DFT results

With r²SCAN with hybrid band edges, we obtain for amorphous Ti0.8Hf0.2O2 on 4H-SiC (remark: a learned potential made the glass) a valence band offset (4H-SiC relative to Ti0.8Hf0.2O2) of 2.02 eV.